Simulation summary

Cl-Si(100)(2×1) with one Si-Cl bond on each dimer atom, recoil ejection of Si from the surface, Si given 13.44 eV along the outward surface normal, 4 Si-Si bonds to the rest of the surface, Δz = 3.15 Å below the highest atom, 1.18 nm² cell, 0 K, single run by r2SCAN molecular dynamics => mag. moment on the Si (atomic spheres, 59.55 fs) 0.00 μ_B, mag. moment on the Si (atomic spheres, 75.25 fs) 0.29 μ_B, mag. moment on the Si (atomic spheres, 93.17 fs) 0.32 μ_B, mag. moment on the Si (atomic spheres, 114.98 fs) 0.48 μ_B, mag. moment on the Si (atomic spheres, 142.18 fs) 0.54 μ_B, mag. moment on the Si (atomic spheres, 170.3 fs) 0.52 μ_B
(100) face of Si0.5Ge0.5 with a dimer reconstruction of 2×1 periodicity and one chemisorbed hydrogen per dimer atom, recoil ejection of Si from the surface, kick along the outward normal to the Si atom, which has 3 Si-Ge and 1 Si-Si bonds to the surface and lies 2.69 Å below the highest atom, 1.22 nm² cell at 0 K, one trajectory after a recoil of 11.6 eV by r2SCAN molecular dynamics => mag. moment on the Si (atomic spheres, 56.05 fs) 0.01 μ_B, mag. moment on the Si (atomic spheres, 68.57 fs) 0.41 μ_B, mag. moment on the Si (atomic spheres, 81.77 fs) 0.44 μ_B, mag. moment on the Si (atomic spheres, 99.37 fs) 0.48 μ_B, mag. moment on the Si (atomic spheres, 119.17 fs) 0.51 μ_B, mag. moment on the Si (atomic spheres, 145.57 fs) 0.55 μ_B